Computed values

## SrNbO3 in Pnma, r2SCAN structure, axes a < c < b
r²SCAN results
product ρλ of resistivity and mean free path (constant mean free path, along a): 14.6 ×10⁻¹⁶ Ω m²
product ρλ of resistivity and mean free path (constant mean free path, along b): 14.9 ×10⁻¹⁶ Ω m²
product ρλ of resistivity and mean free path (constant mean free path, along c): 14.9 ×10⁻¹⁶ Ω m²
product ρλ of resistivity and mean free path (constant mean free path, from the conductivity's mean over directions): 14.8 ×10⁻¹⁶ Ω m²

## gas-phase dissociation Mg(tBu)Cl⁺ → MgCl⁺ + tBu
ωB97M-V//ωB97X-D3(BJ) results
remark: not checked against measurements
dissociation energy at 0 K: 2.04 eV